{"compound": "on Ru(10-15), the step Ru(cyclo-CCHCHCHCHCH)(a) → Ru(a) + cyclo-CCHCHCHCHCH(a)", "method": "r2SCAN+rVV10//rev-vdW-DF2", "remark": "this method puts whole depositions too far uphill", "reaction energy (each species adsorbed separately) [eV]": -0.12}
{"compound": "reaction Mo(CH2CHCH2)Cp(CO)* → MoCp(CO)* + CH2CHCH2* on Mo(321)", "method": "r2SCAN+rVV10//rev-vdW-DF2", "remark": "this method puts whole depositions too far uphill", "reaction energy (each species adsorbed separately) [eV]": -0.68}
{"compound": "bare W(110) surface", "system": "reaction SiMe3(OMe) → C4H11OSi* + H* (by C-H scission; SiMe3(OMe) = methoxytrimethylsilane), 1.13 nm² cell", "method": "r2SCAN+rVV10", "remark": "not checked against measurements", "reaction energy (from the separated reactants to the adsorbed products, with the surface annealed) [eV]": -2.31}
{"compound": "amorphous SiO2 surface bearing 4.1 OH groups per nm²", "system": "reaction O-[C4H12NSi]* + HfCp2Cl2 → O-Hf(C5H5)2Cl* + [C4H12NSi]Cl (HfCp2Cl2 = dichlorobis(cyclopentadienyl)hafnium) at a full inhibitor layer of bis(dimethylamino)dimethylsilane (bound by SiMe2(NMe2)2 + H* → SiC4H12N* + C2H7N; 2.1 per nm²), 1.45 nm² cell", "method": "optB88-vdW//r2SCAN+rVV10", "remark": "not checked against measurements; one patch of a glass that a learned potential made; the slab has a lower form", "reaction energy (from the separated reactants to the adsorbed products) [eV]": 0.79, "reaction energy (from the separated reactants to the separated products) [eV]": 0.32}